First-principles data

r2SCAN run on TcLuN3 [Pnma, orthorhombic] finished: formation energy = -0.70 eV/atom